Computed values

r2SCAN+rVV10 predicts that a shorted capacitor of tetragonal (P4mm) PbTiO3 (001) between VN(001) electrodes (16 cation planes thick, ending in TiO2 below and PbO above, rock-salt VN strained to fit the film, abrupt single-domain model, polarized toward the top interface, planes counted from the interface that the polarization points away from) (remark: not checked against measurements; the electrode is strained by up to 5.3%) has a mean Bader charge per cation in cation plane 13 of 2.28 e, a mean Bader charge per cation in cation plane 14 of 1.42 e, a mean Bader charge per cation in cation plane 15 of 2.27 e and a mean Bader charge per cation in cation plane 16 of 1.07 e. r2SCAN+rVV10 predicts that a shorted capacitor of tetragonal (P4mm) PbTiO3 (001) on SrO-ended SrRuO3(001) and under Au(001) (17 cation planes thick, ending in TiO2, cubic perovskite SrRuO3 and fcc Au strained to fit the film, abrupt single-domain model, polarized away from the top interface, reached by spontaneous reversal from the opposite polarity, planes counted from the interface that the polarization points away from) (remark: not checked against measurements; the top electrode is strained by up to 5.7%) has a mean Bader charge per cation in cation plane 13 of 2.32 e, a mean Bader charge per cation in cation plane 14 of 1.43 e, a mean Bader charge per cation in cation plane 15 of 2.31 e, a mean Bader charge per cation in cation plane 16 of 1.43 e and a mean Bader charge per cation in cation plane 17 of 2.28 e.